{"compound": "rutile TiO2", "space_group": "P42/mnm", "system": "+4.5% uniaxial strain along [110], other dimensions held", "method": "DFT (PBEsol)", "average nearest-neighbor distance [Å]": 1.953, "shortest Ti–neighbor distance in the first coordination shell [Å]": 1.936, "longest Ti bond length in the first coordination shell [Å]": 2.083}